Calculations on tetragonal Mn₂Cu₂N (P4/mmm, tetragonal) with MS1 (remark: doubtful: it includes the strain energy of another functional's geometry) yield an alloy formation enthalpy from the Pm3̄m parent compounds Cu₄N and Mn₄N of 0.639 meV atom⁻¹.